First-principles data

We ran hybrid DFT (HSE06) on interstitial C in diamond-cubic Ge in Fd-3m (at the measured lattice, charge +1, spin 1/2, about C2v symmetry, nucleus: Ge with 1 C at 1.95 Å and 3 Ge at 2.43 to 2.55 Å, 1.95 Å from the atom with the most spin, mean of 2 alike) (remark: the isotropic part lacks core polarization) and found that its isotropic ⁷³Ge hyperfine coupling a is 10.4 MHz and its axial ⁷³Ge hyperfine coupling b (A∥ = a + 2b) is 0.48 MHz.
When Y on Ge's site in alpha-quartz GeO2 in P3121 (charge +2, spin 3/2, about C1 symmetry, nucleus: Ge with 4 O at 1.74 to 1.79 Å, 1.79 Å from the atom with the most spin) is calculated with r²SCAN on HSE06 geometries (remark: a lower, rearranged state exists; a state with opposed spins is lower; the ground state is unsure; the isotropic part lacks core polarization), the isotropic ⁷³Ge hyperfine coupling a is 9.14 MHz and the axial ⁷³Ge hyperfine coupling b (A∥ = a + 2b) is 0.16 MHz.